{"compound": "KLaO2", "space_group": "R-3m", "system": "gap: HSE06, wavelength: 589, thickness: 500", "method": "r²SCAN with independent particles and HSE06's gap, at 589 nm", "refractive index at 589 nm, if that lies below the direct gap": 1.87, "birefringence at 589 nm, if that lies below the direct gap": 0.100}
{"compound": "Fe3VO6", "space_group": "R3", "system": "gap: HSE06, wavelength: 589, thickness: 500", "method": "r²SCAN+U with independent particles and HSE06's gap, at 589 nm", "refractive index at 589 nm, if that lies below the direct gap": 2.97, "birefringence at 589 nm, if that lies below the direct gap": 0.106}
{"compound": "Cs3Cd2F7", "space_group": "I4/mmm", "system": "gap: HSE06, wavelength: 589, thickness: 500", "method": "r²SCAN+rVV10 with independent particles and HSE06's gap, at 589 nm", "refractive index at 589 nm, if that lies below the direct gap": 1.57, "birefringence at 589 nm, if that lies below the direct gap": 0.003}
{"compound": "Na2ZrWN4", "space_group": "I-4", "system": "gap: HSE06, wavelength: 589, thickness: 500", "method": "r²SCAN with independent particles and HSE06's gap, at 589 nm", "refractive index at 589 nm, if that lies below the direct gap": 2.42, "birefringence at 589 nm, if that lies below the direct gap": 0.119}
{"compound": "Cs2TiS3", "space_group": "Cmcm", "system": "gap: HSE06, wavelength: 589, thickness: 500", "method": "r²SCAN+rVV10 with independent particles and HSE06's gap, at 589 nm", "refractive index at 589 nm, if that lies below the direct gap": 2.56, "birefringence at 589 nm, if that lies below the direct gap": 0.783}
{"compound": "Sc(SO4)Br", "space_group": "C2/c", "system": "gap: HSE06, wavelength: 589, thickness: 500", "method": "r²SCAN+rVV10 with independent particles and HSE06's gap, at 589 nm", "refractive index at 589 nm, if that lies below the direct gap": 1.82, "birefringence at 589 nm, if that lies below the direct gap": 0.186}
{"compound": "LiLuGe2O6", "space_group": "P-31c", "system": "gap: HSE06, wavelength: 589, thickness: 500", "method": "r²SCAN with independent particles and HSE06's gap, at 589 nm", "refractive index at 589 nm, if that lies below the direct gap": 1.90, "birefringence at 589 nm, if that lies below the direct gap": 0.025}
{"compound": "B2O3", "space_group": "Fdd2", "system": "gap: HSE06, wavelength: 589, thickness: 500", "method": "r²SCAN with independent particles and HSE06's gap, at 589 nm", "refractive index at 589 nm, if that lies below the direct gap": 1.56, "birefringence at 589 nm, if that lies below the direct gap": 0.144}
{"compound": "CsMgIrF6", "space_group": "Imma", "system": "gap: HSE06, wavelength: 589, thickness: 500", "method": "r²SCAN with independent particles and HSE06's gap, at 589 nm", "refractive index at 589 nm, if that lies below the direct gap": 1.59, "birefringence at 589 nm, if that lies below the direct gap": 0.081}
{"compound": "Li2ZnBO2(BO3)", "space_group": "Cmc21", "system": "gap: HSE06, wavelength: 589, thickness: 500", "method": "r²SCAN with independent particles and HSE06's gap, at 589 nm", "refractive index at 589 nm, if that lies below the direct gap": 1.66, "birefringence at 589 nm, if that lies below the direct gap": 0.070}
{"compound": "YTh2SiN5", "space_group": "Pna21", "system": "gap: G0W0, wavelength: 589, thickness: 500", "method": "r²SCAN with independent particles and G0W0's gap, at 589 nm", "refractive index at 589 nm, if that lies below the direct gap": 2.78, "birefringence at 589 nm, if that lies below the direct gap": 0.027}
{"compound": "CsTaB2O6", "space_group": "Cc", "system": "gap: HSE06, wavelength: 589, thickness: 500", "method": "r²SCAN+rVV10 with independent particles and HSE06's gap, at 589 nm", "refractive index at 589 nm, if that lies below the direct gap": 1.81, "birefringence at 589 nm, if that lies below the direct gap": 0.034}
{"compound": "scheelite-type KReO4", "system": "gap: HSE06, wavelength: 589, thickness: 500", "method": "r²SCAN with independent particles and HSE06's gap, at 589 nm", "refractive index at 589 nm, if that lies below the direct gap": 1.87, "birefringence at 589 nm, if that lies below the direct gap": 0.004}
{"compound": "Cs2KMoF6", "space_group": "Fm-3m", "system": "gap: HSE06, wavelength: 589, thickness: 500", "method": "r²SCAN with independent particles and HSE06's gap, at 589 nm", "refractive index at 589 nm, if that lies below the direct gap": 1.54, "birefringence at 589 nm, if that lies below the direct gap": 0.000}
{"compound": "TlHg2GaSe4", "space_group": "I222", "system": "gap: HSE06, wavelength: 589, thickness: 500", "method": "r²SCAN with independent particles and HSE06's gap, at 589 nm", "refractive index at 589 nm, if that lies below the direct gap": 2.93, "birefringence at 589 nm, if that lies below the direct gap": 0.502}
{"compound": "Sr2ZnWO6", "space_group": "P21/c", "system": "gap: HSE06, wavelength: 589, thickness: 500", "method": "r²SCAN with independent particles and HSE06's gap, at 589 nm", "refractive index at 589 nm, if that lies below the direct gap": 2.14, "birefringence at 589 nm, if that lies below the direct gap": 0.008}
{"compound": "LuMoO4(OH)", "space_group": "P21/c", "system": "gap: HSE06, wavelength: 589, thickness: 500", "method": "r²SCAN with independent particles and HSE06's gap, at 589 nm", "refractive index at 589 nm, if that lies below the direct gap": 2.09, "birefringence at 589 nm, if that lies below the direct gap": 0.066}
{"compound": "tetragonal SrWO4", "system": "gap: HSE06, wavelength: 589, thickness: 500", "method": "r²SCAN with independent particles and HSE06's gap, at 589 nm", "refractive index at 589 nm, if that lies below the direct gap": 1.94, "birefringence at 589 nm, if that lies below the direct gap": 0.033}
{"compound": "Ag5Hg2Cl9", "space_group": "C2/m", "system": "gap: HSE06, wavelength: 589, thickness: 500", "method": "r²SCAN with independent particles and HSE06's gap, at 589 nm", "refractive index at 589 nm, if that lies below the direct gap": 2.06, "birefringence at 589 nm, if that lies below the direct gap": 0.238}
{"compound": "Li2In2GeSe6", "space_group": "Cc", "system": "gap: G0W0, wavelength: 589, thickness: 500", "method": "r²SCAN+rVV10 with independent particles and G0W0's gap, at 589 nm", "refractive index at 589 nm, if that lies below the direct gap": 2.49, "birefringence at 589 nm, if that lies below the direct gap": 0.067}
{"compound": "SrAg2SiS4", "space_group": "I-42m", "system": "gap: HSE06, wavelength: 589, thickness: 500", "method": "r²SCAN+rVV10 with independent particles and HSE06's gap, at 589 nm", "refractive index at 589 nm, if that lies below the direct gap": 2.52, "birefringence at 589 nm, if that lies below the direct gap": 0.216}